Calculated properties

formula	system	functional	remark	result
the gas-phase reaction Al(N(CH3)2)2(dmap) → Al(CH3N(CH3)CH2CH(CH2)O)(N(CH3)2) + HN(CH3)2	dmap: 1-dimethylamino-2-propoxide	optB88-vdW//PBE0-D3(BJ)	not checked against measurements	ΔHr(T = 298 K) 204.6 kJ mol⁻¹
gas-phase reaction HfCp2(OtBu)2 → HfCp2(OH)(OtBu) + Me2C=CH2	-	r2SCAN-D4//PBE0-D3(BJ)	not checked against measurements	298 K reaction enthalpy 68.7 kJ mol⁻¹
gas-phase reaction Al(CH3CH(CH3)O)Cl2 → AlCl2 + CH3CH(CH3)O	-	optB88-vdW//PBE0-D3(BJ)	not checked against measurements	ΔHr(T = 298 K) 446.0 kJ mol⁻¹
the gas-phase reaction Ga(hfac) + H2O → Ga(OH) + Hhfac	hfac: hexafluoroacetylacetonato	ωB97M-V//PBE0-D3(BJ)	not checked against measurements	298 K reaction enthalpy 65.5 kJ mol⁻¹; ΔGr at 298 K and 1 bar 59 kJ mol⁻¹; ΔGr at 500 K and 1 bar 54 kJ mol⁻¹; ΔGr at 700 K and 1 bar 49 kJ mol⁻¹